- SbGa3N2As2 (Cm), at 3 GPa: PBEsol density of states within about 0.2 eV of the Fermi level 0.207 states/eV per atom
- PdPt<sub>5</sub>Ta<sub>4</sub> (No. 123), constrained to the V<sub>4</sub>Pt<sub>5</sub>Pd lattice: r2SCAN density of states within about 0.2 eV of the Fermi level 0.522 states/eV per atom
- Al<sub>3</sub>Mo<sub>3</sub>NbTi (No. 25), strained +1.5% in shear between [100] and [001]: v2-sregTM density of states within about 0.2 eV of the Fermi level 0.664 states/eV per atom
- Ga<sub>2</sub>Cu<sub>3</sub>Ti<sub>5</sub> (No. 156): LDA density of states within about 0.2 eV of the Fermi level 0.833 states/eV per atom, largest spin moment on one atom 0.001 μB